Calculated properties

compound	symmetry	theory	remark	result
trigonal lithium gallium selenide	P3m1	DFT-HSE06	doubtful: it includes the strain energy of another functional's geometry	E$_{f}$ -0.93 eV atom⁻¹
monoclinic Be$_{2}$Sn$_{2}$PAs$_{3}$	C2	DFT-HSE06	-	average volume per atom 21.5 Å³ per atom